Computed values

Within r2SCAN+rVV10, CdCl6Sn (R-3, #148) is found to have an energy of formation of -1.3 eV/atom.
Within r2SCAN+rVV10, AsLiS4Sr (I-4, #82) is found to have a calculated band gap of 1.3 eV.
Within r2SCAN+rVV10, BaF6PbSn (Cmcm, #63) is found to have a volume of 18 Å³/atom.
Na2EuYb2 (P-3m1) was studied in r2SCAN+rVV10, where its density equals 4.86 g/cm³, its energy above competing phases equals 86 meV/atom, its cohesive energy equals 1.76 eV/atom and its states at Fermi level equals 1.05 per eV per atom.
MeOBCl2 at a temperature of 150 °C was studied in B3LYP-D3(BJ) energies with OrbMol vibrations in transition-state theory and a hole-coating simulation, where its log10 of the slower surface's coated share equals -4.62.
Within VASP (mBJ), GaIn3As4 (ε = −2%) is found to have a radiative coefficient B of 0.467 10⁻¹⁰ cm³/s, a log10 of the direct hole Auger coefficient Cp of -27.77 cm⁶/s and a height of the lowest X or L valley of 0.497 eV.
Experiment gives SiC (P63mc) a band gap of 3.26 eV (4H, below 5 K). Within r2SCAN, 4H-silicon carbide is found to have a calculated band gap of 2.6 eV.
Within HSE (33% exact exchange) with PBEsol spin-orbit shift, lithium-doped CuI with a dopant concentration of 10^19.5 cm⁻³, grown at 350 °C and anion share 0.8 is found to have an acceptor level of 0.150 eV.
Within r2SCAN+rVV10, Gd2GeCl2 (P-3m1) is found to have an energy of formation of -1.9 eV/atom.
Within PBE, the (110) surface of RuO2 (P42/mnm) is found to have a surface energy of 1.1 J/m2.
Experiment gives ZrSiO4 (I41/amd) a density of 4.69 g/cm³ (zircon, high type). Within r2SCAN, zircon (ZrSiO4) is found to have a density of 4.63 g/cm³, an energy above competing phases of -40 meV/atom and a cohesive energy of 7.04 eV/atom.
Within r2SCAN, B2O6SnZn (R-3, #148) is found to have a calculated band gap of 3.9 eV.
Within r2SCAN, BeLi2O2 (I-42d, #122) is found to have a bulk modulus of 109 GPa.
Within HSE06, SbPO4 (antimony phosphate) (C2/c, #15) is found to have a calculated band gap of 4.2 eV.
AsCuK6O2 (C2/m, #12) was studied in r2SCAN+rVV10, where its energy of formation equals -0.9 eV/atom.
Within r2SCAN, the (001) surface of La3Rh4Ge4 (I4/mmm) is found to have a surface energy of 0.4 J/m2.
Within PBEsol, EuF6Si (R-3m, #166) is found to have an energy to lift an f electron into the empty bands, in the Hubbard-I limit of 4.6 eV.
Sb on Te's site in Rb2Ba2Te3 (I213) was studied in the study of a defect (r2SCAN, against HSE06's band edges), where its defect's formation energy in mid-gap, under the growth that favours it equals 0.57 eV, its peak energy of the emission equals 1.12 eV and its defect's classical barrier to capture equals 0.79 eV.
Within HSE06+D3, BiK4Li2Sb (Pmma, #51) is found to have a calculated band gap of 1.3 eV.
Cu2Mg3Sb3 (Imm2, #44) was studied in r2SCAN, where its calculated band gap equals 0.0 eV.
BO4Pa (I4_1/amd, #141) was studied in r2SCAN, where its energy of formation equals -3.3 eV/atom.
SnSe, doped with 10^20 cm⁻³ Na, grown at 700 °C with anion share 1 and 10^−2.5 bar of hydrogen, annealed at 275 °C was studied in our DFT code (r2SCAN), where its log10 of the holes per cm³ equals 20.44, its acceptor level equals 0.00104 eV, its log10 of the compensating charge per cm³ equals 16.09 and its supersaturation equals -0.222 eV.
CaMgSi (Pnma) was studied in PBEsol, where its density equals 2.29 g/cm³ and its states at Fermi level equals 0.06 per eV per atom.
Within r2SCAN+rVV10, Cl6InTl (P312, #149) is found to have a volume of 27 Å³/atom.